{"formula": "Im-3m Cr(110) on Im-3m Fe(110)", "xc": "r²SCAN+rVV10", "work of interfacial separation [J m⁻²]": 5.65, "minimum distance across the interface d_min [Å]": 2.52, "work function of Cr minus that of Fe [eV]": 0.00956}
{"formula": "face-centered cubic Al(110)/CuAu-type NbIr(100), lattice match 4", "xc": "r²SCAN+rVV10", "work of interfacial separation [J m⁻²]": 5.66, "minimum distance across the interface d_min [Å]": 2.55, "work function of Al minus that of NbIr [eV]": -0.319}
{"formula": "tetragonal YSi2(001)/monoclinic BiSe2(100)", "xc": "r²SCAN+rVV10", "remark": "this method failed a lab check: work of separation", "work of interfacial separation [J m⁻²]": 1.15}
{"formula": "Pd(111) bonded to Al2O3(11−20) (corundum structure)", "measured": "Pd on Al2O3: work of adhesion 0.735 J/m² (liquid metal, at metal's melting point)", "xc": "r²SCAN+rVV10", "remark": "this method failed a lab check: a work of adhesion's change between two substrates", "work of separation (WoS) [J m⁻²]": 1.23, "metal–substrate work of adhesion Wa (not exceeding 2σ_metal) [J m⁻²]": 1.23, "angle of contact [°]": 111}
{"formula": "hexagonal AuSn(10-11)/hexagonal Na3P(0001), lattice match 3", "xc": "r²SCAN+rVV10", "remark": "this method failed a lab check: work of separation", "work of interfacial separation [J m⁻²]": 1.36}
{"formula": "orthorhombic SrSn(010)/NaCl-type InTe(111)", "xc": "r²SCAN+rVV10", "work of interfacial separation [J m⁻²]": 1.04, "minimum distance across the interface d_min [Å]": 3.18, "work function of SrSn minus that of InTe [eV]": -3.02}
{"formula": "tetragonal CuBSe2(101)/monoclinic ZrS3(001)", "xc": "r²SCAN+rVV10", "work of interfacial separation [J m⁻²]": 0.448, "minimum distance across the interface d_min [Å]": 2.24, "dipole potential step across the interface [eV]": 0.0732}
{"formula": "cubic PbS(100)/hexagonal Li3P(0001), lattice match 4", "xc": "r²SCAN+rVV10", "work of interfacial separation [J m⁻²]": 0.592, "minimum distance across the interface d_min [Å]": 2.37, "dipole potential step across the interface [eV]": 1.17}